Computed values

Compound; Case; Method; Remark; Calculated mean energy of the majority-spin Pb s level in the gap above the valence band edge [eV]; Calculated bottom of the majority-spin Pb s level in the gap above the valence band edge [eV]; Calculated top of the majority-spin Pb s level in the gap above the valence band edge [eV]; Filling of the majority-spin Pb s level in the gap [%]; on-site Pb contribution to the majority-channel Pb s state in the forbidden gap [%]
rhombohedral InGaZnO₄ (R3m) with Pb substituting for 11.1% of the Ga (1.4×10²¹ dopants per cm³); Ga and Zn on separate crystal planes, periodically arranged neutral dopants, cell fixed to the undoped r2SCAN one, spin-orbit interaction omitted; LAK on r²SCAN geometries; "not checked against measurements; its carriers are neither clearly free nor bound"; 1.42; 1.32; 1.50; 96; 33